At the LDA level, MgO:Be (rock salt, 4 Be_Mg in 16 f.u.) (one quasi-random cell, (111) film clamped to the lattice of NbN, space group P1, pseudocubic axes a ≤ b ≤ c, single domain at 0 K and fixed strain) (remark: the same calculation in r2SCAN+rVV10 missed its lab check; the rock-salt cell is probably only metastable; the rock-salt cell is far from its ideal form; for one orientation of the dopants; r2SCAN+rVV10 misses the rise in permittivity seen in real (Be,Mg)O films) shows a lowest principal static dielectric constant of 6.04, a middle eigenvalue of ε_static of 7.23 and a maximum principal static relative permittivity of 23.2.
At the PBEsol level, MgO:Be (rock salt, 6 Be_Mg in 16 f.u.) (one quasi-random cell, stress-free, space group P1, pseudocubic axes a ≤ b ≤ c, single domain at 0 K and fixed strain) (remark: the same calculation in r2SCAN+rVV10 missed its lab check; the rock-salt cell is probably only metastable; the rock-salt cell is far from its ideal form; r2SCAN+rVV10 misses the rise in permittivity seen in real (Be,Mg)O films) shows a lowest principal static dielectric constant of 7.69, a middle eigenvalue of ε_static of 9.58 and a maximum principal static relative permittivity of 12.3.
At the r2SCAN+rVV10 with PBEsol's Born charges and ε∞ level, the RP-type layered perovskite Sr3Ti2O7 ((001) film clamped to the lattice of SrMoO3, space group Fmm2, the ideal Ruddlesden-Popper cell's axes a ≤ b, single domain at 0 K and fixed strain) (remark: this method missed its lab check; functionals give different space groups; the cell is polar, so this may be a frozen ferroelectric's response) shows a lowest principal static dielectric constant of 24.0, a middle eigenvalue of ε_static of 114 and a maximum principal static relative permittivity of 220.
According to r2SCAN+rVV10 with PBEsol's Born charges and ε∞, rutile TiO2 with 1 Mg_Ti and 1 V_O per 8-f.u. cell (lowest arrangement found, (110) film at -2% biaxial strain, space group Cm, the ideal rutile cell's axes a ≤ b, single domain at 0 K and fixed strain) (remark: this method missed its lab check; for one orientation of the dopants; the cell is polar, so this may be a frozen ferroelectric's response; undoped rutile TiO2 comes out much too soft) has a lowest principal static dielectric constant of 30.2, a middle eigenvalue of ε_static of 40.4 and a maximum principal static relative permittivity of 68.4.
According to PBEsol, SrTiO3 (perovskite, 8 f.u. cell, 2 La in place of Sr, 2 Ga in place of Ti) (one quasi-random cell, stress-free, space group Cm, pseudocubic axes a ≤ b ≤ c, single domain at 0 K and fixed strain) (remark: the same calculation in r2SCAN+rVV10 missed its lab check; a very soft mode makes the permittivity uncertain along one axis; functionals disagree over twofold along one direction; functionals disagree on whether it's polar; the cell is polar, so this may be a frozen ferroelectric's response; omits the quantum motion that keeps real SrTiO3 non-polar) has a lowest principal static dielectric constant of 145, a middle eigenvalue of ε_static of 321 and a maximum principal static relative permittivity of 392.
At the r2SCAN+rVV10 with PBEsol's Born charges and ε∞ level, SrTiO3 (perovskite, 4 f.u. cell, 1 La in place of Sr, 1 Al in place of Ti) (lowest arrangement found, (110) film at -2% biaxial strain, space group Pm, pseudocubic axes a ≤ b, single domain at 0 K and fixed strain) (remark: this method missed its lab check; for one orientation of the dopants; the cell is polar, so this may be a frozen ferroelectric's response; its symmetry isn't settled; omits the quantum motion that keeps real SrTiO3 non-polar) shows a lowest principal static dielectric constant of 40.4, a middle eigenvalue of ε_static of 70.5 and a maximum principal static relative permittivity of 79.3.
At the r2SCAN+rVV10 with PBEsol's Born charges and ε∞ level, rutile TiO2 with 2 Sc for Ti and 1 O vacancy in 8 formula units (lowest arrangement found, (110) film clamped to the lattice of IrO2, space group Imm2, the ideal rutile cell's axes a ≤ b, single domain at 0 K and fixed strain) (remark: this method missed its lab check; for one orientation of the dopants; undoped rutile TiO2 comes out much too soft) shows a lowest principal static dielectric constant of 18.8, a middle eigenvalue of ε_static of 40.4 and a maximum principal static relative permittivity of 54.2.
According to LDA, rutile-phase TiO2 with 1 substitutional Ge on the Ti sublattice per 8-formula-unit supercell ((110) film clamped to the lattice of MoO2, space group Cm, the ideal rutile cell's axes a ≤ b, single domain at 0 K and fixed strain) (remark: the same calculation in r2SCAN+rVV10 missed its lab check; for one orientation of the dopants; the cell is polar, so this may be a frozen ferroelectric's response; undoped rutile TiO2 comes out much too soft) has a lowest principal static dielectric constant of 38.3, a middle eigenvalue of ε_static of 54.7 and a maximum principal static relative permittivity of 76.3.
According to LDA, perovskite SrTiO3 with 1 La for Sr and 1 Na for Sr in 4 formula units (lowest arrangement found, stress-free, space group Amm2, pseudocubic axes a ≤ b ≤ c, single domain at 0 K and fixed strain) (remark: the same calculation in r2SCAN+rVV10 missed its lab check; a very soft mode makes the permittivity uncertain along one axis; functionals disagree over twofold along one direction; functionals disagree on how polar it is; the soft mode is very sensitive to the pseudopotentials; the cell is polar, so this may be a frozen ferroelectric's response; omits the quantum motion that keeps real SrTiO3 non-polar) has a lowest principal static dielectric constant of 163, a middle eigenvalue of ε_static of 325 and a maximum principal static relative permittivity of 670.
At the PBEsol level, rutile TiO2 with 2 Al_Ti and 1 V_O per 8-f.u. cell (lowest arrangement found, (101) film clamped to the lattice of RuO2, space group P1, the ideal rutile cell's axes, single domain at 0 K and fixed strain) (remark: the same calculation in r2SCAN+rVV10 missed its lab check; undoped rutile TiO2 comes out much too soft) shows a lowest principal static dielectric constant of 28.8, a middle eigenvalue of ε_static of 31.0 and a maximum principal static relative permittivity of 76.7.
According to PBEsol, rutile-structured TiO2 ((110) film at +3% biaxial strain, space group Ima2, the ideal rutile cell's axes a ≤ b, single domain at 0 K and fixed strain) (remark: the same calculation in r2SCAN+rVV10 missed its lab check; the cell is polar, so this may be a frozen ferroelectric's response; undoped rutile TiO2 comes out much too soft) has a lowest principal static dielectric constant of 109, a middle eigenvalue of ε_static of 141 and a maximum principal static relative permittivity of 372.
At the LDA level, perovskite SrTiO3 with 1 Ba for Sr in 4 formula units ((110) film at 0% biaxial strain, space group Pm, pseudocubic axes a ≤ b, single domain at 0 K and fixed strain) (remark: the same calculation in r2SCAN+rVV10 missed its lab check; functionals disagree over twofold along one direction; for one orientation of the dopants; the cell is polar, so this may be a frozen ferroelectric's response; its symmetry isn't settled; omits the quantum motion that keeps real SrTiO3 non-polar) shows a lowest principal static dielectric constant of 247, a middle eigenvalue of ε_static of 468 and a maximum principal static relative permittivity of 540.
According to r2SCAN+rVV10 with PBEsol's Born charges and ε∞, the 8-formula-unit SrTiO3 perovskite supercell with 5 Hf substituted for Ti (one quasi-random cell, stress-free, space group P1, pseudocubic axes a ≤ b ≤ c, single domain at 0 K and fixed strain) (remark: this method missed its lab check; the cell is polar, so this may be a frozen ferroelectric's response; omits the quantum motion that keeps real SrTiO3 non-polar) has a lowest principal static dielectric constant of 37.8, a middle eigenvalue of ε_static of 39.4 and a maximum principal static relative permittivity of 57.5.
According to LDA, anatase TiO2 with 1 Hf for Ti in 8 formula units ((001) film at +2% biaxial strain, space group P2, the ideal anatase cell's axes a ≤ b, single domain at 0 K and fixed strain) (remark: the same calculation in r2SCAN+rVV10 missed its lab check; the cell is polar, so this may be a frozen ferroelectric's response) has a lowest principal static dielectric constant of 26.3, a middle eigenvalue of ε_static of 88.5 and a maximum principal static relative permittivity of 98.9.
At the PBEsol level, (Sc + Ta)-doped rutile TiO2 (16-f.u. cell, Ti sites substituted with 1 Sc and 1 Ta) (lowest arrangement found, stress-free, space group Fmm2, the ideal rutile cell's axes a ≤ b, single domain at 0 K and fixed strain) (remark: the same calculation in r2SCAN+rVV10 missed its lab check; a very soft mode makes the permittivity uncertain along one axis; functionals disagree over twofold along one direction; functionals disagree on how polar it is; the cell is polar, so this may be a frozen ferroelectric's response; undoped rutile TiO2 comes out much too soft) shows a lowest principal static dielectric constant of 248, a middle eigenvalue of ε_static of 392 and a maximum principal static relative permittivity of 1020.
At the PBEsol level, perovskite SrTiO3 ((111) film at +3% biaxial strain, space group Cc, pseudocubic axes a ≤ b ≤ c, single domain at 0 K and fixed strain) (remark: the same calculation in r2SCAN+rVV10 missed its lab check; the cell is polar, so this may be a frozen ferroelectric's response; omits the quantum motion that keeps real SrTiO3 non-polar) shows a lowest principal static dielectric constant of 50.9, a middle eigenvalue of ε_static of 60.8 and a maximum principal static relative permittivity of 145.